Computed values

ordered Ba₀.₅Sr₀.₅O (R-3m, rhombohedral), (11-20) plane strained biaxially by -1.2% / PBEsol / volume 18.6 Å³ per atom